DFT results

With DFT (PBEsol), we obtain for hexagonal SrSn2 in P6/mmm a near-Fermi-level density of states (DOS, window half-width ≈ 0.2 eV) of 0.478 states/eV per atom, an elastic stiffness coefficient c11 of 46.43 GPa, an elastic stiffness coefficient c12 of 58.96 GPa, an elastic stiffness coefficient c13 of 19.05 GPa, an elastic stiffness coefficient c33 of 33.41 GPa and an elastic stiffness coefficient c44 of 16.56 GPa. With DFT (PBEsol), we obtain for InGa5As3Sb3 in Cm a compression modulus of 56 GPa. Calculations on rock-salt SnSe (under uniaxial strain of +1.5% in the [001] direction) with DFT (PBEsol) yield a strain energy of 2.309 meV/atom and a uniaxial stress (tension positive) of 2.001 GPa. Calculations on a sheet of HfTiSe2Te2 (+0.5% uniaxial strain along a shortest lattice vector) with DFT (PBEsol) (remark: doubtful) yield an electron work function of 4.9 eV. Calculations on MgSeO4 in Cmcm (+3% biaxial strain in the (001) plane, other dimensions held) with HSE06@PBE yield a calculated energy band gap of 4.7 eV. With RPBE, we obtain for Al2PAs in P3m1 an electron effective mass m* of 0.35 mₑ. With DFT (r2SCAN), we obtain for monoclinic SrVN2 in P21/c a formation energy of -1.3 eV/atom. Calculations on monoclinic ZrGe3Si2N8 in Pm with DFT-LDA (remark: doubtful: it includes the strain energy of another functional's geometry) yield a formation energy of -0.8 eV/atom. Calculations on tetragonal Cs2SnPbCl6 in P4/mmm (+2% biaxial strain parallel to (001)) with optB88-vdW yield a cell volume per atom of 36 Å^3/atom. Calculations on cubic Na2WO4 (+0.8% biaxial strain parallel to (001)) with DFT (PBEsol) yield a calculated direct band gap of 4.909 eV. With DFT (PBEsol), we obtain for rutile VO2 in P42/mnm (under uniaxial strain of -2% in the [001] direction) an average lateral strain of 0.562 %. Calculations on trigonal TaNbC in P3m1 with RPBE yield a cell volume per atom of 14 Å^3/atom.